DFT results

ordered Cs0.5K0.5PbBr3 (Amm2) / PBE+D3(BJ) (remark: doubtful: it includes the strain energy of another functional's geometry) / formation energy referenced to the Amm2 phases of CsPbBr3 and KPbBr3: 3.965 meV per atom